Ru2Al3 intermetallic (I4/mmm, #139), diffusion of interstitial Br, in the (001) plane, along the fastest direction, HBr and H2 at 1 bar each, hypothetical dilute solid solution with no compound phases; r2SCAN+rVV10 + harmonic transition-state theory on rescaled r2SCAN geometries and vibrations (remark: not checked against measurements; the small cell strains the interstitial, raising its energy; the small cell strains the saddle, raising its energy; reaching this path from the most stable site may cost more); log₁₀[Φ/(atoms m⁻¹ s⁻¹)] at 100 °C: -103.3; log₁₀[Φ/(atoms m⁻¹ s⁻¹)] at 400 °C: -49.8; log₁₀[Φ/(atoms m⁻¹ s⁻¹)] at 800 °C: -24.9
TaB2 (P6/mmm), O migration by the interstitial mechanism, in the fastest direction, within the (001) plane, under 1 bar each of H2O and H2, as if the solution stayed dilute and no compound formed; PBEsol + harmonic transition-state theory on rescaled r2SCAN geometries and vibrations (remark: not checked against measurements; the real crystal is probably full of vacancies, unlike this ideal one; a lower path may have been missed); log₁₀[Φ/(atoms m⁻¹ s⁻¹)] at 100 °C: -47.2; log₁₀[Φ/(atoms m⁻¹ s⁻¹)] at 400 °C: -17.3; log₁₀[Φ/(atoms m⁻¹ s⁻¹)] at 800 °C: -3.3
Cu (copper) (Fm-3m, #225), diffusion of interstitial Br, path through substitutional Br formed by Cu kick-out, 1 bar Br2 atmosphere, ideal dilute behaviour assumed, compound formation excluded; r2SCAN + harmonic transition-state theory (remark: not checked against measurements; the small cell strains the interstitial, raising its energy; the small cell strains the saddle, raising its energy; one saddle of the network is mostly a move of host atoms, with an assumed prefactor; one hop wasn't confirmed by a DFT saddle, so a barrier may be higher); log₁₀[Φ/(atoms m⁻¹ s⁻¹)] at 100 °C: -61.1; log₁₀[Φ/(atoms m⁻¹ s⁻¹)] at 400 °C: -25.8; log₁₀[Φ/(atoms m⁻¹ s⁻¹)] at 800 °C: -9.3
Mo3Si (Pm-3n), P migration by the interstitial mechanism, under 1 bar each of PH3 and H2, as if the solution stayed dilute and no compound formed; PBEsol + harmonic transition-state theory on rescaled r2SCAN geometries and vibrations (remark: not checked against measurements); log₁₀[Φ/(atoms m⁻¹ s⁻¹)] at 100 °C: -47.5; log₁₀[Φ/(atoms m⁻¹ s⁻¹)] at 400 °C: -16.2; log₁₀[Φ/(atoms m⁻¹ s⁻¹)] at 800 °C: -1.5
HfN (hafnium mononitride) (Fm-3m, #225), diffusion of interstitial P, P_N at rest (N ejected), p(PH3) = p(H2) = 1 bar, infinite dilution, compound formation suppressed; r2SCAN+rVV10 + harmonic transition-state theory on rescaled r2SCAN geometries and vibrations (remark: not checked against measurements; the small cell strains the interstitial, raising its energy; the small cell strains the saddle, raising its energy); log₁₀[Φ/(atoms m⁻¹ s⁻¹)] at 100 °C: -102.4; log₁₀[Φ/(atoms m⁻¹ s⁻¹)] at 400 °C: -46.4; log₁₀[Φ/(atoms m⁻¹ s⁻¹)] at 800 °C: -20.2
RuSi (ruthenium monosilicide) (Pm-3m, #221), diffusion of interstitial He, in a 1 bar helium atmosphere, treated as a dilute solid solution with no compound phases; r2SCAN + harmonic transition-state theory (remark: not checked against measurements; the barrier differs much at the rougher settings that chose the path); log₁₀[Φ/(atoms m⁻¹ s⁻¹)] at 100 °C: -74.7; log₁₀[Φ/(atoms m⁻¹ s⁻¹)] at 400 °C: -34.0; log₁₀[Φ/(atoms m⁻¹ s⁻¹)] at 800 °C: -15.1
Co (Fm-3m), He migration by the interstitial mechanism, ferromagnetic, under 1 bar of He, as if the solution stayed dilute and no compound formed; r2SCAN + harmonic transition-state theory on rescaled RPBE geometries and vibrations (remark: not checked against measurements; this functional tends to overestimate metals' moments); log₁₀[Φ/(atoms m⁻¹ s⁻¹)] at 100 °C: -51.8; log₁₀[Φ/(atoms m⁻¹ s⁻¹)] at 400 °C: -21.2; log₁₀[Φ/(atoms m⁻¹ s⁻¹)] at 800 °C: -7.0
MoN (molybdenum mononitride) (Pnma, #62), diffusion of interstitial P, in its stable configuration P displaces N and occupies its site, along [001], where diffusion is fastest, PH3 and H2 partial pressures of 1 bar each, dilute limit assumed, compound formation neglected; PBEsol + harmonic transition-state theory on rescaled r2SCAN geometries and vibrations (remark: not checked against measurements; the defect's cell may have distorted, which slightly raises its energy; the small cell strains the interstitial, raising its energy; the small cell strains the saddle, raising its energy; one saddle of the network is mostly a move of host atoms, with an assumed prefactor; a lower path may have been missed; reaching this path from the most stable site may cost more); log₁₀[Φ/(atoms m⁻¹ s⁻¹)] at 100 °C: -83.3; log₁₀[Φ/(atoms m⁻¹ s⁻¹)] at 400 °C: -36.0; log₁₀[Φ/(atoms m⁻¹ s⁻¹)] at 800 °C: -14.0
MoP (molybdenum phosphide) (P-6m2, #187), diffusion of interstitial F, HF/H2 atmosphere with 1 bar of each gas, along the fastest direction [001], extrapolated from the dilute regime assuming no compound forms; r2SCAN + harmonic transition-state theory (remark: not checked against measurements); log₁₀[Φ/(atoms m⁻¹ s⁻¹)] at 100 °C: -62.8; log₁₀[Φ/(atoms m⁻¹ s⁻¹)] at 400 °C: -26.7; log₁₀[Φ/(atoms m⁻¹ s⁻¹)] at 800 °C: -9.9
Au (Fm-3m), F migration by the interstitial mechanism, under 1 bar each of HF and H2, as if the solution stayed dilute and no compound formed; RPBE + harmonic transition-state theory on rescaled r2SCAN geometries and vibrations (remark: not checked against measurements); log₁₀[Φ/(atoms m⁻¹ s⁻¹)] at 100 °C: -24.9; log₁₀[Φ/(atoms m⁻¹ s⁻¹)] at 400 °C: -5.8; log₁₀[Φ/(atoms m⁻¹ s⁻¹)] at 800 °C: 3.2
VSi2 (vanadium disilicide) (P6222, #180), diffusion of interstitial B, B2H6/H2 atmosphere with 1 bar of each gas, along the fastest direction [001], extrapolated from the dilute regime assuming no compound forms; r2SCAN+rVV10 + harmonic transition-state theory on rescaled r2SCAN geometries and vibrations (remark: not checked against measurements; reaching this path from the most stable site may cost more; beyond the dilute limit, so only a formal value); log₁₀[Φ/(atoms m⁻¹ s⁻¹)] at 800 °C: 10.9
W (tungsten) (Pm-3n, #223), diffusion of interstitial Br, p(Br2) = 1 bar, dilute-solution approximation, compound formation neglected; RPBE + harmonic transition-state theory on rescaled r2SCAN geometries and vibrations (remark: not checked against measurements; the small cell strains the saddle, raising its energy); log₁₀[Φ/(atoms m⁻¹ s⁻¹)] at 100 °C: -115.6; log₁₀[Φ/(atoms m⁻¹ s⁻¹)] at 400 °C: -56.4; log₁₀[Φ/(atoms m⁻¹ s⁻¹)] at 800 °C: -28.9
V2AlC (P63/mmc), O migration by the interstitial mechanism, in the fastest direction, within the (001) plane, under 1 bar each of H2O and H2, as if the solution stayed dilute and no compound formed; r2SCAN + harmonic transition-state theory (remark: not checked against measurements; one saddle of the network is mostly a move of host atoms, with an assumed prefactor; beyond the dilute limit, so only a formal value); log₁₀[Φ/(atoms m⁻¹ s⁻¹)] at 100 °C: 5.1; log₁₀[Φ/(atoms m⁻¹ s⁻¹)] at 400 °C: 11.8; log₁₀[Φ/(atoms m⁻¹ s⁻¹)] at 800 °C: 15.1
WC (tungsten carbide) (P-6m2, #187), diffusion of interstitial P, ground state P_C with the C atom pushed out, fast direction lying in (001), p(PH3) = p(H2) = 1 bar, infinite dilution, compound formation suppressed; r2SCAN + harmonic transition-state theory (remark: not checked against measurements; the small cell strains the interstitial, raising its energy; the small cell strains the saddle, raising its energy; the barrier within one plane is at rougher settings; one saddle of the network is mostly a move of host atoms, with an assumed prefactor; one hop wasn't confirmed by a DFT saddle, so a barrier may be higher); log₁₀[Φ/(atoms m⁻¹ s⁻¹)] at 100 °C: -88.8; log₁₀[Φ/(atoms m⁻¹ s⁻¹)] at 400 °C: -39.1; log₁₀[Φ/(atoms m⁻¹ s⁻¹)] at 800 °C: -16.0
RuO2 (ruthenium oxide) (P42/mnm, #136), diffusion of interstitial N, N_O at rest (O ejected), p(NH3) = p(H2) = 1 bar, infinite dilution, compound formation suppressed; r2SCAN+rVV10 + harmonic transition-state theory on rescaled r2SCAN geometries and vibrations (remark: not checked against measurements; run without spin, though r2SCAN would give the crystal moments); log₁₀[Φ/(atoms m⁻¹ s⁻¹)] at 100 °C: -54.6; log₁₀[Φ/(atoms m⁻¹ s⁻¹)] at 400 °C: -19.5; log₁₀[Φ/(atoms m⁻¹ s⁻¹)] at 800 °C: -3.0
TiAl3 (titanium trialuminide) (I4/mmm, #139), diffusion of interstitial P, P kicks out Al and occupies its site en route, parallel to [001], the direction of fastest transport, in 1 bar P2, dilute-solution approximation, ignoring compound precipitation; RPBE + harmonic transition-state theory on rescaled r2SCAN geometries and vibrations (remark: not checked against measurements); log₁₀[Φ/(atoms m⁻¹ s⁻¹)] at 100 °C: -9.4; log₁₀[Φ/(atoms m⁻¹ s⁻¹)] at 400 °C: 2.9; log₁₀[Φ/(atoms m⁻¹ s⁻¹)] at 800 °C: 8.7